formula; case; functional; remark; result
H transfer from adsorbed SiHN(C(CH3)(NCH(CH3)2))(CH(CH3)2) to the Co/Si-terminated CoSi(100) surface (forming SiN(C(CH3)(NCH(CH3)2))(CH(CH3)2)* and H*); -; rev-vdW-DF2; -; "silicon-hydrogen distance in the activated complex (bond being broken) 2.40 Å; magnitude of the imaginary frequency at the transition state in the rigid-slab approximation 226 1/cm; Bader charge on the adsorbate in the transition state (net) 0.26 e; change in forward activation energy on including zero-point energy -0.03 eV"
reaction SiH4* + Cl* → SiH3* + HCl* on Si-terminated C54-TiSi2(111) precovered with 7.3 Cl per nm²; in-plane cell area 1.36 nm²; rev-vdW-DF2; "the layer has a lower arrangement that the search missed; the surface itself rearranges; the layer rearranges into a higher form than its reference, and a lower one may exist; may include a further rebuilding of the surface; a lower path may have been missed"; "silicon-hydrogen distance in the activated complex (bond being broken) 1.98 Å; dTS(H-Cl), forming bond 1.53 Å; magnitude of the imaginary frequency at the transition state in the rigid-slab approximation 737 1/cm; Bader charge on the adsorbate in the transition state (net) -0.28 e; change in forward activation energy on including zero-point energy -0.10 eV"
the reaction Si2H6* → SiH3SiH2* + H* on Mo/Si-terminated tetragonal MoSi2(110); -; rev-vdW-DF2; it probably has a faster way to split; "silicon-hydrogen distance in the activated complex (bond being broken) 3.41 Å; magnitude of the imaginary frequency at the transition state in the rigid-slab approximation 514 1/cm; Bader charge on the adsorbate in the transition state (net) -0.98 e; change in forward activation energy on including zero-point energy -0.05 eV"
step c-[CH(SiH2)CHCHCHCH](ad) → c-[CH(SiH)CHCHCHCH](ad) + H(ad) on the Si-terminated (011) facet of MnP-structured RhSi (b < a < c); -; rev-vdW-DF2; -; "silicon-hydrogen distance in the activated complex (bond being broken) 2.76 Å; magnitude of the imaginary frequency at the transition state in the rigid-slab approximation 353 1/cm; Bader charge on the adsorbate in the transition state (net) -0.80 e; change in forward activation energy on including zero-point energy -0.08 eV"
the reaction Si2H6* → SiH3SiH2* + H* on Si-terminated NiSi2(111); -; rev-vdW-DF2; -; "silicon-hydrogen distance in the activated complex (bond being broken) 1.73 Å; magnitude of the imaginary frequency at the transition state in the rigid-slab approximation 515 1/cm; Bader charge on the adsorbate in the transition state (net) -0.23 e; change in forward activation energy on including zero-point energy -0.10 eV"
decomposition of surface-bound SiH(CH3)3 to surface-bound Si(CH3)3 and hydrogen adatom on Ru(0001); -; rev-vdW-DF2; "it probably has a faster way to split; the saddle is mainly another motion than the bond's breaking"; "silicon-hydrogen distance in the activated complex (bond being broken) 1.50 Å; magnitude of the imaginary frequency at the transition state in the rigid-slab approximation 147 1/cm; Bader charge on the adsorbate in the transition state (net) -0.02 e; change in forward activation energy on including zero-point energy -0.01 eV"
decomposition of surface-bound SiHCl2 to surface-bound SiCl2 and hydrogen adatom on Rh(211); -; rev-vdW-DF2; the saddle is mainly another motion than the bond's breaking; "silicon-hydrogen distance in the activated complex (bond being broken) 1.55 Å; magnitude of the imaginary frequency at the transition state in the rigid-slab approximation 278 1/cm; Bader charge on the adsorbate in the transition state (net) 0.28 e; change in forward activation energy on including zero-point energy -0.04 eV"
surface reaction SiH4_ads + F_ads → SiH3_ads + HF_ads on Si-terminated tetragonal WSi2(112); -; rev-vdW-DF2; -; "silicon-hydrogen distance in the activated complex (bond being broken) 1.87 Å; dTS(H-F), forming bond 1.26 Å; magnitude of the imaginary frequency at the transition state in the rigid-slab approximation 1070 1/cm; Bader charge on the adsorbate in the transition state (net) -0.49 e; change in forward activation energy on including zero-point energy -0.09 eV"
SiH2Cl* ⟶ SiHCl* + H* at the Ni-terminated (100) facet of δ-phase Ni2Si (lattice constants b < a < c); -; rev-vdW-DF2; -; "silicon-hydrogen distance in the activated complex (bond being broken) 2.27 Å; magnitude of the imaginary frequency at the transition state in the rigid-slab approximation 535 1/cm; Bader charge on the adsorbate in the transition state (net) 0.12 e; change in forward activation energy on including zero-point energy -0.07 eV"
decomposition of surface-bound SiH3Cl to surface-bound SiH2Cl and hydrogen adatom on W(110); -; rev-vdW-DF2; it probably has a faster way to split; "silicon-hydrogen distance in the activated complex (bond being broken) 1.92 Å; magnitude of the imaginary frequency at the transition state in the rigid-slab approximation 346 1/cm; Bader charge on the adsorbate in the transition state (net) -0.74 e; change in forward activation energy on including zero-point energy -0.03 eV"
surface reaction SiH2CH3_ads → SiHCH3_ads + H_ads on CoSi2(110), Co/Si termination; -; rev-vdW-DF2; -; "silicon-hydrogen distance in the activated complex (bond being broken) 2.31 Å; magnitude of the imaginary frequency at the transition state in the rigid-slab approximation 414 1/cm; Bader charge on the adsorbate in the transition state (net) 0.09 e; change in forward activation energy on including zero-point energy -0.07 eV"
SiHCH2CHCH2* dissociation to SiCH2CHCH2* + H* on Si-terminated IrSi(011) (cell axes ordered b < a < c); -; rev-vdW-DF2; -; "silicon-hydrogen distance in the activated complex (bond being broken) 2.02 Å; magnitude of the imaginary frequency at the transition state in the rigid-slab approximation 338 1/cm; Bader charge on the adsorbate in the transition state (net) -0.28 e; change in forward activation energy on including zero-point energy -0.07 eV"
reaction SiHCl2* → SiCl2* + H* on Si-terminated ZrSi2(021) (axes c < a < b); -; rev-vdW-DF2; the barrier may be too low, as DFT didn't follow the whole path; "silicon-hydrogen distance in the activated complex (bond being broken) 2.02 Å; magnitude of the imaginary frequency at the transition state in the rigid-slab approximation 597 1/cm; Bader charge on the adsorbate in the transition state (net) -0.71 e; change in forward activation energy on including zero-point energy -0.10 eV"
elementary step *SiHOC(CH3)(CHC(CH3)(O)) → *SiOC(CH3)(CHC(CH3)(O)) + *H over Ru/Si-terminated RuSi(110) (CsCl type); -; rev-vdW-DF2; -; "silicon-hydrogen distance in the activated complex (bond being broken) 2.84 Å; magnitude of the imaginary frequency at the transition state in the rigid-slab approximation 330 1/cm; Bader charge on the adsorbate in the transition state (net) -0.22 e; change in forward activation energy on including zero-point energy -0.10 eV"
surface reaction SiHCH2CHCH2_ads → SiCH2CHCH2_ads + H_ads on NiSi(111), Ni/Si termination; -; rev-vdW-DF2; the saddle is mainly another motion than the bond's breaking; "silicon-hydrogen distance in the activated complex (bond being broken) 1.57 Å; magnitude of the imaginary frequency at the transition state in the rigid-slab approximation 104 1/cm; Bader charge on the adsorbate in the transition state (net) -1.11 e; change in forward activation energy on including zero-point energy -0.07 eV"
the reaction SiHCl2* → SiCl2* + H* on Mo(321); -; rev-vdW-DF2; "a reactant or product has no intact minimum; further bonds break past the saddle"; "silicon-hydrogen distance in the activated complex (bond being broken) 2.04 Å; magnitude of the imaginary frequency at the transition state in the rigid-slab approximation 584 1/cm; Bader charge on the adsorbate in the transition state (net) -0.97 e; change in forward activation energy on including zero-point energy -0.06 eV"